First-principles data

formula & symmetry & system & theory & result \\
\hline
AlVO4 & F-43m & Ge substituting for V, 1 in 4 & r2SCAN & energy of substitution 5.62 eV \\
Hf2RuSi2 & P4/mbm & - & r2SCAN & N(E) within ~0.4 eV of EF 0.372 states/eV per atom \\
Sr2Si(110) surface & No. 62 & 8.6 Å thick layer & LDA & calculated energy band gap 0.00 eV \\
Hf5Ti2C7 & No. 12 & - & r2SCAN & a-axis length 5.592 angstrom; b lattice parameter 3.229 angstrom; unit-cell parameter c 18.46 angstrom \\